DFT results

- methylated amorphous SiO2 (a model of SiOCH), with 2.8 Si-CH3 and 1.4 OH per nm², reaction O-[C3H9Si]* + Si(OH)(OtBu)3 → O-Si(OtBu)3* + [C3H9Si]OH (Si(OH)(OtBu)3 = tris(tert-butoxy)(hydroxy)silane) at a full inhibitor layer of (dimethylamino)trimethylsilane (bound by SiMe3(NMe2) + H* → SiC3H9* + C2H7N; 0.7 per nm²), 1.45 nm² cell, gas at 10 Pa: transition-state theory on HSE06-D3(BJ)//r²SCAN+rVV10 (remark: not checked against measurements; a higher saddle may lie on the way; from a constrained structure, not a true saddle; one patch of a glass that a learned potential made; the slab may have a lower form; with estimated vibrations) log10 of the rate constant from the adsorbed state in s⁻¹ at 250 °C -20.6
- amorphous Al2O3 with 7.2 OH per nm², carrying the product of O-H* + RuCp2 → O-Ru(C5H5)* + CpH, reaction Ru(C5H5)* + H2 → RuH* + CpH, 1.11 nm² cell, gas at 10 Pa: transition-state theory on HSE06-D3(BJ)//r²SCAN+rVV10 (remark: not checked against measurements; a bond of the adsorbed molecule is much longer than in the gas; a lower path may exist; one patch of a glass that a learned potential made; the slab has a lower form; with estimated vibrations) log10 of the rate constant from the adsorbed state in s⁻¹ at 250 °C 0.2
- pristine Cu(111), reaction [C8H17S]* + RuO4 → [C8H17S]ORuO3* at a full inhibitor layer of 1-octanethiol (bound by OctSH → C8H17S* + ½ H2; 6.1 per nm²), surface cell area 1.48 nm², p = 10 Pa: transition-state theory on rev-vdW-DF2//r²SCAN+rVV10 (remark: not checked against measurements; from a constrained structure, not a true saddle; the top may be a constrained point on the way into the layer; with estimated vibrations) log10 of the rate constant from the adsorbed state in s⁻¹ at 250 °C -12.1
- hydroxylated monoclinic HfO2(-111), with 2.3 terminal OH and 2.3 bridging OH per nm², reaction O-H* + HfCl4 → O-HfCl3* + HCl at a full inhibitor layer of (dimethylamino)trimethylsilane (bound by SiMe3(NMe2) + H* → SiC3H9* + C2H7N; 3.1 per nm²), 1.31 nm² cell, gas at 10 Pa: transition-state theory on optB88-vdW//r²SCAN+rVV10 (remark: not checked against measurements; a higher saddle may lie on the way; an unconfirmed saddle; with estimated vibrations) log10 of the rate constant from the adsorbed state in s⁻¹ at 250 °C -17.7
- a-MoO3 surface (4.1 OH nm⁻²) representing the native oxide of molybdenum, reaction Ru(EtCp)2 → C14H17Ru* + H* (by C-H scission; Ru(EtCp)2 = bis(ethylcyclopentadienyl)ruthenium) at a full inhibitor layer of aniline (bound by aniline + OH* → C6H6N* + H2O; 2.7 per nm²), less one molecule per cell,, surface cell area 1.46 nm², p = 10 Pa: transition-state theory on HSE06-D3(BJ)//r²SCAN+rVV10 (remark: not checked against measurements; from a constrained structure, not a true saddle; one patch of a glass that a learned potential made; with estimated vibrations) log10 of the rate constant from the adsorbed state in s⁻¹ at 250 °C 0.5
- clean (100)-oriented TiN surface, reaction [C2H5S]* + MoCl5 → Cl* + [C2H5S]MoCl4* at a full inhibitor layer of diethyl disulfide (bound by Et2S2 → 2 C2H5S*; 2.8 per nm²), surface cell area 1.78 nm², p = 10 Pa: transition-state theory on rev-vdW-DF2//r²SCAN+rVV10 (remark: not checked against measurements; from a constrained structure, not a true saddle; its electronic state is in doubt; the adsorbed precursor is ionized, so this holds only at about one per cell; the top may be a constrained point on the way into the layer; with estimated vibrations) log10 of the rate constant from the adsorbed state in s⁻¹ at 400 °C 6.1
- Si(100)-(2×1):NH2,H (one pair per dimer, NH2 confined to one side of the dimer row), reaction Si-H* + Ru(tmm)(CO)3 → Si-Ru(CO)3(tmm·H)* (Ru(tmm)(CO)3 = tricarbonyl(trimethylenemethane)ruthenium), surface cell area 1.18 nm², p = 10 Pa: transition-state theory on rev-vdW-DF2//r²SCAN+rVV10 (remark: this method missed its lab check on sticking probabilities; from a constrained structure, not a true saddle; with estimated vibrations) log10 of the rate constant from the adsorbed state in s⁻¹ at 250 °C -3.8
- pristine Ru(0001), reaction [C5H14NSi]* + Hf(OiPr)4 → OiPr* + [C5H14NSi]Hf(OiPr)3* (Hf(OiPr)4 = tetraisopropoxohafnium) at a full inhibitor layer of (dimethylamino)trimethylsilane (bound by SiMe3(NMe2) → SiC5H14N* + ½ H2; 1.9 per nm²), surface cell area 1.57 nm², p = 10 Pa: transition-state theory on optB88-vdW//r²SCAN+rVV10 (remark: not checked against measurements; an unconfirmed saddle; with estimated vibrations) log10 of the rate constant from the adsorbed state in s⁻¹ at 250 °C -8.5
- pristine Mo(110), reaction Ru(EtCp)(dmpd) → Ru(dmpd)* + EtCp* (Ru(EtCp)(dmpd) = (2,4-dimethylpentadienyl)(ethylcyclopentadienyl)ruthenium), surface cell area 1.12 nm², p = 10 Pa: transition-state theory on optB88-vdW//r²SCAN+rVV10 (remark: r2SCAN+rVV10 missed its lab check on sticking probabilities; a higher saddle may lie on the way; crowded by its periodic images; the adsorbed molecule has a nearly broken bond; with estimated vibrations) log10 of the rate constant from the adsorbed state in s⁻¹ at 250 °C -4.0
- pristine W(110), reaction Hf(MeCp)2Me2 → C14H19Hf* + H* (by C-H scission; Hf(MeCp)2Me2 = dimethylbis(methylcyclopentadienyl)hafnium) at a full inhibitor layer of butanethiol (bound by BuSH → C4H9S* + ½ H2; 6.1 per nm²), surface cell area 1.48 nm², p = 10 Pa: transition-state theory on rev-vdW-DF2//r²SCAN+rVV10 (remark: not checked against measurements; from a constrained structure, not a true saddle; the inhibitors move aside, over an unknown barrier; with estimated vibrations) log10 of the rate constant from the adsorbed state in s⁻¹ at 250 °C -55.5
- model Ru native oxide: disordered RuO2 overlayer on Ru(0001), 3.8 OH per nm², reaction O-H* + HfCp(OMe)3 → O-Hf(OMe)3* + CpH (HfCp(OMe)3 = (cyclopentadienyl)trimethoxohafnium), surface cell area 1.57 nm², p = 10 Pa: transition-state theory on rev-vdW-DF2//r²SCAN+rVV10 (remark: this method missed its lab check on sticking probabilities; includes a change of the surface's moments; includes a rearrangement of the surface; its electronic state is in doubt; one patch of a glass that a learned potential made; with estimated vibrations) log10 of the rate constant from the adsorbed state in s⁻¹ at 250 °C 0.2
- amorphous Si3N4 with 4.3 NH2 and 4.3 NH per nm², reaction N-H* + Ru(EtCp)2 → N-Ru(EtCp)* + EtCpH (Ru(EtCp)2 = bis(ethylcyclopentadienyl)ruthenium) at a full inhibitor layer of 1,2-ethanedithiol (bound by ethanedithiol + NH2* → C2H5S2* + NH3; 3.4 per nm²), less one molecule per cell,, 1.16 nm² cell, gas at 10 Pa: transition-state theory on optB88-vdW//r²SCAN+rVV10 (remark: not checked against measurements; a lower path may exist; an unconfirmed saddle; its edge-sharing tetrahedra may be unusually reactive; one patch of a glass that a learned potential made; the reference layer relaxed to a lower form; the slab has a lower form; with estimated vibrations) log10 of the rate constant from the adsorbed state in s⁻¹ at 250 °C -13.3